Simulation summary

LaFe₄Si₂ (R3̄m, No. 166) / r²SCAN / density 6.29 g/cm³ / energy above competing phases -21 meV/atom / cohesive energy 4.97 eV/atom / states at Fermi level 0.36 per eV per atom
Sc3Se4 (Cmmm), no spin / r²SCAN+rVV10 / density 4.77 g/cm³ / cohesive energy 5.33 eV/atom / states at Fermi level 0.291 per eV per atom
Al3SbO6 (Cmc21) / r²SCAN+rVV10 / density 4.30 g/cm³ / energy above competing phases 16 meV/atom / cohesive energy 5.99 eV/atom
ThCuAsSe (P3̄m1, No. 164) / r²SCAN / density 7.41 g/cm³ / energy above competing phases 58 meV/atom / cohesive energy 4.99 eV/atom